First-principles data

According to r2SCAN, ordered Ba₀.₅Sr₀.₁₂₅Ca₀.₃₇₅ (Pmn2₁) has a shear modulus G of 7.3 GPa, a Young's modulus of 18.1 GPa, a Poisson ratio of 0.23, a density ρ of 2.82 g/cm³, a bulk modulus B of 11.2 GPa and an elastic anisotropy index Aᵁ of 0.39.